Computed values

formula & space group & theory & electron band mass [m_0] \\
\hline
AgCd$_2$GaSeS$_3$ & No. 8 & PBEsol & 0.10 \\
Cd$_6$Se$_3$STe$_2$ & No. 5 & BEEF-vdW & 0.05 \\
MgHgZn2Se4 & P3m1 & TASK & 0.17 \\
Hf$_2$SnS$_2$Se$_4$ & No. 156 & rVV10 & 0.49 \\
Na$_2$ZnSnS$_4$ & No. 121 & HSE06 & 0.28 \\
BiSc3S2Te4 & R3m & r²SCAN+D3(BJ) & 0.82 \\
Ga2GeSe & I-42d & PBEsol & 0.02 \\
Rb$_2$ThAu$_2$Te$_4$ & No. 12 & r2SCAN & 0.57 \\